{"compound": "Ga2AlP2As", "space_group": "I-4m2, No. 119", "system": "-1.5% isotropic strain within the (001) plane", "method": "DFT (PBEsol)", "computed smallest direct gap [eV]": 1.430}